- AlHg$_{2}$CuTe$_{4}$ (Pmn2$_{1}$, #31): r2SCAN+rVV10 pressure coefficient of the band gap dE_g/dP 71.0 meV/GPa, calculated band gap volume deformation potential -3.50 eV, calculated dE_g^dir/d ln V -3.50 eV, K 49.3 GPa
- Ru2O5 (C2/m): r2SCAN pressure coefficient of the band gap dE_g/dP -4.9 meV/GPa, calculated band gap volume deformation potential 0.46 eV, calculated dE_g^dir/d ln V -0.94 eV, d ln M/d ln V -0.34, K 92.9 GPa
- CsMoBr6 (C2/c): r2SCAN+U+rVV10 pressure coefficient of the band gap dE_g/dP -147 meV/GPa, calculated band gap volume deformation potential 2.27 eV, calculated dE_g^dir/d ln V 2.04 eV, d ln M/d ln V -1.09, K 15.4 GPa
- HfMgBi$_{2}$O$_{6}$ (R3, #146): r2SCAN pressure coefficient of the band gap dE_g/dP -0.5 meV/GPa, calculated band gap volume deformation potential 0.05 eV, calculated dE_g^dir/d ln V 1.83 eV, K 83.8 GPa
- YSbO$_{4}$ (P$\bar{1}$, #2): r2SCAN pressure coefficient of the band gap dE_g/dP 37.4 meV/GPa, calculated band gap volume deformation potential -5.84 eV, calculated dE_g^dir/d ln V -6.05 eV, K 156 GPa
- CrGaMgS$_{4}$ (Imma, #74): r2SCAN pressure coefficient of the band gap dE_g/dP -8.1 meV/GPa, calculated band gap volume deformation potential 0.69 eV, calculated dE_g^dir/d ln V 0.61 eV, d ln M/d ln V 0.36, K 85.0 GPa
- C$_{12}$H$_{8}$FeMoN$_{2}$O$_{4}$ (P2$_{1}$/m, #11): r2SCAN+rVV10 pressure coefficient of the band gap dE_g/dP 5.3 meV/GPa, calculated band gap volume deformation potential -0.12 eV, calculated dE_g^dir/d ln V 0.02 eV, d ln M/d ln V 0.03, K 21.7 GPa
- Sr$_{2}$OSe (P4/nmm, #129): r2SCAN+rVV10 pressure coefficient of the band gap dE_g/dP -41.6 meV/GPa, calculated band gap volume deformation potential 2.26 eV, calculated dE_g^dir/d ln V 2.15 eV, K 54.4 GPa
- K$_{2}$Co(HPO$_{3}$)$_{2}$·2H$_{2}$O (C2/m, #12): r2SCAN+U pressure coefficient of the band gap dE_g/dP -1.6 meV/GPa, calculated band gap volume deformation potential 0.05 eV, calculated dE_g^dir/d ln V 0.04 eV, d ln M/d ln V 0.00, K 29.9 GPa
- cerium oxytelluride (I4/mmm, #139): r2SCAN pressure coefficient of the band gap dE_g/dP -55.2 meV/GPa, calculated band gap volume deformation potential 3.83 eV, calculated dE_g^dir/d ln V 2.80 eV, d ln M/d ln V 0.09, K 69.4 GPa
- yttrium niobate (C2/m, #12): r2SCAN pressure coefficient of the band gap dE_g/dP 12.5 meV/GPa, calculated band gap volume deformation potential -1.84 eV, K 147 GPa
- SnIn$_{2}$SrO$_{6}$ (R$\bar{3}$, #148): r2SCAN pressure coefficient of the band gap dE_g/dP 37.6 meV/GPa, calculated band gap volume deformation potential -3.35 eV, calculated dE_g^dir/d ln V -3.29 eV, K 89.0 GPa
- TaScMn$_{2}$O$_{6}$ (P2$_{1}$/c, #14): r2SCAN+U pressure coefficient of the band gap dE_g/dP -10.0 meV/GPa, calculated band gap volume deformation potential 1.81 eV, d ln M/d ln V 0.10, K 180 GPa
- TlAs$_{2}$O$_{6}$ (P$\bar{3}$1m, #162): r2SCAN pressure coefficient of the band gap dE_g/dP -81.8 meV/GPa, calculated band gap volume deformation potential 6.98 eV, calculated dE_g^dir/d ln V 4.98 eV, K 85.3 GPa
- C$_{22}$H$_{24}$N$_{6}$O$_{12}$Zn$_{2}$ (P$\bar{1}$, #2): r2SCAN+rVV10 pressure coefficient of the band gap dE_g/dP -41.5 meV/GPa, calculated band gap volume deformation potential 0.77 eV, calculated dE_g^dir/d ln V 0.74 eV, K 18.5 GPa
- Tl(NO3)2 (P1): r2SCAN pressure coefficient of the band gap dE_g/dP 53.7 meV/GPa, calculated band gap volume deformation potential -0.53 eV, calculated dE_g^dir/d ln V 0.01 eV, K 9.8 GPa
- C$_{7}$H$_{14}$BiNO$_{2}$S$_{2}$ (P2$_{1}$, #4): r2SCAN+rVV10 pressure coefficient of the band gap dE_g/dP -103 meV/GPa, calculated band gap volume deformation potential 1.36 eV, calculated dE_g^dir/d ln V 1.11 eV, K 13.2 GPa
- Ag$_{3}$Sb$_{3}$O$_{14}$P$_{2}$ (P2$_{1}$/c, #14): r2SCAN pressure coefficient of the band gap dE_g/dP 52.5 meV/GPa, calculated band gap volume deformation potential -6.05 eV, calculated dE_g^dir/d ln V -5.88 eV, K 115 GPa
- CaHf(AsO4)2 (C2/m): r2SCAN pressure coefficient of the band gap dE_g/dP 12.0 meV/GPa, calculated band gap volume deformation potential -0.63 eV, calculated dE_g^dir/d ln V -0.49 eV, K 52.1 GPa
- Sr$_{3}$InB$_{3}$O$_{9}$ (R$\bar{3}$, #148): r2SCAN pressure coefficient of the band gap dE_g/dP 72.9 meV/GPa, calculated band gap volume deformation potential -6.41 eV, calculated dE_g^dir/d ln V -7.00 eV, K 87.8 GPa
- chloromenite (Cu$_{9}$O$_{14}$Se$_{4}$Cl$_{6}$): r2SCAN pressure coefficient of the band gap dE_g/dP 46.2 meV/GPa, calculated band gap volume deformation potential -1.46 eV, calculated dE_g^dir/d ln V -0.80 eV, d ln M/d ln V -0.02, K 31.5 GPa
- TiAl$_{2}$Br$_{8}$ (C2/c, #15): r2SCAN+U+rVV10 pressure coefficient of the band gap dE_g/dP -68.0 meV/GPa, calculated band gap volume deformation potential 0.78 eV, calculated dE_g^dir/d ln V 0.55 eV, d ln M/d ln V 0.00, K 11.5 GPa
- NiMnO2F2 (P2/c): r2SCAN+U pressure coefficient of the band gap dE_g/dP 12.4 meV/GPa, calculated band gap volume deformation potential -1.89 eV, calculated dE_g^dir/d ln V -2.32 eV, d ln M/d ln V 0.24, K 153 GPa
- RbAuSe$_{2}$O$_{8}$ (C2/m, #12): r2SCAN pressure coefficient of the band gap dE_g/dP 7.9 meV/GPa, calculated band gap volume deformation potential -0.16 eV, calculated dE_g^dir/d ln V -0.20 eV, K 20.2 GPa